Computed values

Compound, Case, Theory, Remark, Result
fluorinated α-Al₂O₃ (0001) surface with an F coverage of 15.3 nm⁻², "reaction Al* + 3 F* + 2 HCOOH(g) → Al vacancy + AlF(HCOO)2(g) + 2 HF(g) at a top Al atom (originally bonded to 3 O and 3 F), 1.37 nm² cell", RPBE//r2SCAN+rVV10, r2SCAN+rVV10 missed its lab check on which materials etch, net reaction energy per atom removed 2.56 eV
hydrogen–vacancy complex (one H in V_O) in low-density amorphous InGaZnO₄ with ρ = 4.75 g/cm³, "charge -1, with H bonded to In at 1.83 Å, In at 2.11 Å, and 2.63 Å from the nearest O", DFT-r2SCAN, a learned potential made the glass; this method's wavenumbers just missed their lab check, ω_max of H (harmonic) 1471 cm⁻¹; H Bader charge -0.47 e